formula	symmetry	case	theory	result
NOP2F11	P1	-	r2SCAN+rVV10	bulk modulus 11 GPa
Sr2Li2K5Te3	P-3m1	spin-orbit: if heavy	the bands' velocities (r2SCAN, with PBEsol's spin-orbit correction)	plasma energy in r2SCAN, with any correction for spin-orbit coupling 2.45 eV
CoSbSe	Pbca	-	HSE06 hybrid DFT	theoretical band gap 1.1 eV
Lu2CaO4	Fd-3m	(3 1 1) surface plane	r2SCAN meta-GGA	surface energy 1.4 J/m2
AlHg4Tl2Br3Cl6	P1	-	HSEsol	static permittivity 13
MgNiO2	P4/mmm	temperature: 300, grain: 20	Boltzmann equation in PET-OMat, on a structure that the potential relaxed and DFT didn't	share of the lattice thermal conductivity that is tunnelling between modes at 300 K by the Boltzmann equation in a learned potential 1.08 %; share of the heat-carrying phonons' scattering that is by four-phonon collisions at 300 K by the Boltzmann equation in a learned potential 8.2 %; free path beyond which half of the heat is carried at 300 K by the Boltzmann equation in a learned potential 194.2 nm; lattice thermal conductivity along a at 300 K by the Boltzmann equation in a learned potential 32.85 W/(m K); lattice thermal conductivity along b at 300 K by the Boltzmann equation in a learned potential 32.85 W/(m K); lattice thermal conductivity along c at 300 K by the Boltzmann equation in a learned potential 30.16 W/(m K)
AgSr3HClF3	Imm2	-	r2SCAN meta-GGA	bulk modulus 30 GPa
AlIn2Cu3O6	C2/m	-	DD-RSH-CAM with spin-orbit coupling	theoretical excess of the least direct gap over the band gap by DD-RSH-CAM 0.06 eV
VRuO4	P2_1	-	r2SCAN meta-GGA	energy of formation -1.9 eV/atom
BaSrZr2SeS5	Pmc21	gap: own, wavelength: 1550, thickness: 500	r2SCAN with independent particles and r2SCANh's gap, at 1550 nm	refractive index at 1550 nm, if that lies below the direct gap 2.84; birefringence at 1550 nm, if that lies below the direct gap 0.104
NiMgPr2O6	P31c	-	r2SCAN meta-GGA	shear modulus 73 GPa; Young's modulus 177 GPa
Pt2Se3	R-3m	-	r2SCAN+rVV10	shear modulus 34 GPa; Young's modulus 86 GPa
ScAsTe3	Pnma	-	r2SCAN+rVV10	shear modulus 14 GPa; Young's modulus 36 GPa
CaNb2CN2	P-3m1	-	r2SCAN meta-GGA	shear modulus 167 GPa; Young's modulus 404 GPa
W5Al12N13	I-4m2	-	r2SCAN meta-GGA	energy of formation -1.2 eV/atom
PtThSi3	I4mm	(1 0 1) surface plane	r2SCAN meta-GGA	surface energy 1.3 J/m2
Bi12GeO20	I-4	-	HSE06 hybrid DFT	net moment 0.0 μB/atom
GeAs2S	Pmn2_1	-	r2SCAN+rVV10	density 4.72 g/cm³; energy above competing phases 53 meV/atom; cohesive energy 3.45 eV/atom
Os2MgO6	C2/m	-	r2SCAN meta-GGA	energy of formation -1.5 eV/atom
BiSbSe3S	Cm	temperature: 600, bands: hse06, carriers: electrons, doping: 19	AMSET without the carriers' screening of phonons (r2SCAN's bands fitted to HSE06's, with spin-orbit coupling)	Seebeck coefficient with 10¹⁹ electrons per cm³ at 600 K by AMSET -410 μV/K; peak power factor with electrons at 600 K by AMSET 12.0 μW/(cm K²); peak power factor with electrons at 600 K by AMSET along the best axis 19.9 μW/(cm K²); ratio of the best axis's peak power factor with electrons at 600 K by AMSET to the worst axis's at that doping 3.5; peak figure of merit with electrons at 600 K for an assumed lattice 0.55
GeSb3O6	P21	-	r2SCAN meta-GGA	net moment 0.0 μB/atom
HfCaSb	P4/nmm	-	r2SCAN meta-GGA	volume 26 Å³/atom
Sc6Sn2O	P-3m1	(20-21) surface	r2SCAN meta-GGA	surface energy 1.1 J/m2
rhombohedral WS2	-	-	r2SCAN+D4	theoretical excess of a free layer's least direct gap over its band gap 0.00 eV; depth of a free layer's highest filled level below the vacuum's 5.93 eV; step in the vacuum level across a free layer 0.00 eV; theoretical excess of a free layer's band gap over the crystal's 0.75 eV; net moment of a free layer 0 μB per nm²